At the r²SCAN level, orthorhombic Cs2CdS2 in Ibam, orthorhombic (-1.6% biaxial strain in the (010) plane) shows an energy relative to the unstrained cell of 2.393 meV/atom and a mean in-plane stress, positive in tension of -0.692 GPa. According to r²SCAN, tetragonal EuPdGe3 in I4mm, tetragonal (on the lattice of EuNiGe3) has a lowest optical phonon at the zone centre (negative if imaginary) of 94.74 cm⁻¹. According to r²SCAN, orthorhombic BaTl2Se4 in Cccm, orthorhombic (remark: without LO-TO splitting) has a highest zone-center phonon frequency of 206 cm-1. According to AM05, tetragonal CaGaIn5 in P4/mmm, tetragonal has a density of states within about 0.2 eV of the Fermi level of 0.397 states/eV per atom. At the WC level, trigonal Zn6SSe2Te3 in P3m1, trigonal (remark: doubtful: it includes the strain energy of another functional's geometry) shows a formation energy of -0.40 eV/atom. At the LAK level, tetragonal FeGa2S4 in P-42m, tetragonal (remark: not the ground state) shows a largest spin moment on one atom of 3.453 μB. At the PBEsol level, trigonal CsGeSbI6 in P312, trigonal shows a shear modulus (Hill average) of 3.46 GPa, a Young's modulus (Hill average) of 9.29 GPa, an elastic constant C11 of 17.37 GPa, an elastic constant C12 of 8.61 GPa and an elastic constant C13 of 7.87 GPa. According to PBEsol, tetragonal CsAgSe in P4/nmm, tetragonal has a volume of 29.3 Å³/atom.